Calculated properties

SnGe2 (C2/m) by DFT (r2SCAN) -> atomic volume 27 Å3/atom
Ga4Al4AsPSb6 (Cm) by DFT (r2SCAN) -> atomic volume 27 Å3/atom